Simulation summary

With MACE-MPA-0 (machine-learned potential), we obtain for tetragonal MgTiN₂ in I4₁/amd, No. 141 a lowest optical phonon at the zone centre (negative if imaginary) of -140.7 cm⁻¹. Calculations on monoclinic CuAlSTe in Cc, No. 9 (+1% biaxial strain in the (001) plane) with CAM-B3LYP+SOC yield a calculated band gap of 5.10 eV. Calculations on tetragonal Cs₂NbF₄ in I4/mmm, No. 139 with DFT (PBEsol) (remark: without LO-TO splitting) yield a highest zone-center phonon of 454 cm-1. With HSE06 hybrid DFT, we obtain for VCrIr3Mn3 in P-6m2 a calculated band gap of 0.00 eV. Calculations on rhombohedral MoBr₆ in R3̄, No. 148 (at 8 GPa) with r2SCAN+rVV10 yield a volume of 23.2 Å³/atom. With Stillinger-Weber (force field), we obtain for tetragonal ordered Cd₀.₆Hg₀.₄Te in I4̄m2, No. 119 a lowest optical phonon at the zone centre (negative if imaginary) of 34.86 cm⁻¹. With LAK, we obtain for trigonal CaZnSbH in P3m1, No. 156 a calculated band gap of 1.37 eV. Calculations on monoclinic Nb₂V₂CN₃ in Pm, No. 6 with PET-MAD-S 1.6 (machine-learned potential) yield a volume of 9.9 Å³/atom. With PET-MAD-S 1.6 (machine-learned potential), we obtain for tetragonal PtAl₅ in I4/mcm, No. 140 an elastic constant C44 of 51.55 GPa, a Poisson's ratio (Hill average) of 0.277, a longitudinal speed of sound in a polycrystal of 5.988 km/s, a transverse speed of sound in a polycrystal of 3.328 km/s and an elastic Debye temperature of 433.2 K. With SevenNet-0+D3(BJ) (machine-learned potential), we obtain for rhombohedral MgS₂O₆ in R3, No. 146 an elastic constant C44 of 4.60 GPa and a Poisson's ratio (Hill average) of 0.234. Calculations on rhombohedral V₆WO₁₂ in R3̄, No. 148 with MGGAC yield a magnetic moment of 0.63 μB/atom. With r2SCAN meta-GGA, we obtain for trigonal InGaPSb in P3m1, No. 156 (-3% biaxial strain in the (0001) plane) a volume of 26.2 Å³/atom. With HSE12s, we obtain for tetragonal SrFeCoP₂ in I4̄m2, No. 119 a density of states within about 0.2 eV of the Fermi level of 0.267 states/eV per atom. With DFT (PBEsol), we obtain for hexagonal BaSrPH in P6₃mc, No. 186 (remark: doubtful) a hole mass (harmonic mean over directions) of 1.526 m_e. With PET-OMat-S (machine-learned potential), we obtain for monoclinic ordered HgS₀.₂₅Te₀.₇₅ in Cm, No. 8 a volume of 34.3 Å³/atom. Calculations on rhombohedral Mg₂LaNbO₆ in R3, No. 146 with DFT (PBEsol) (remark: doubtful) yield an electron effective mass of 2.53 m_e.